Computed values

crystal, space group, functional, remark, ΔH_f [eV/atom]
YScMn2O6, P-3m1, r2SCAN, doubtful: it includes the strain energy of another functional's geometry, -3.00